We ran derived from G0W0@HSE06 on Mg2ZnS3 (Cmc21) and found that its one-shot GW bandgap correction ΔEg on top of HSE06 is 0.94 eV.